Simulation summary

SiPh(OMe)3 adsorbed on hydroxylated monoclinic HfO2(-111), with 2.3 terminal OH and 2.3 bridging OH per nm², coverage 0.76 per nm², intact by r²SCAN+rVV10 → minimum O-Hf distance between adsorbate O and surface Hf 2.18 Å, minimum Si-O distance between adsorbate Si and surface O 1.92 Å, largest Δd(Si-O) on adsorption 0.108 Å, largest Δd(C-O) on adsorption 0.021 Å, largest Δd(Si-C) on adsorption 0.012 Å